First-principles data

LAK with a full core hole on r2SCAN geometries run on non-crystalline InGaZnO4 formed by cooling at 270 kelvin per picosecond, O atom (neighbours Zn at 1.89 Å (which has 4 O), Zn at 1.95 Å (5 O), In at 2.02 Å (5 O); 3.09 Å from the defect) at an O vacancy (charge +2; the missing O was bonded to 1 In, 1 Ga and 2 Zn; nearest metals In at 2.4 Å, Zn at 2.4 Å, Ga at 2.6 Å, Zn at 3.0 Å and Zn at 3.2 Å) (remark: such values missed their lab check; a learned potential made the glass) finished: O K-edge XAS onset shift vs. the same atom in the defect-free structure = -0.42 eV, O K-edge XANES centroid shift (same atom, with defect minus without) = -0.17 eV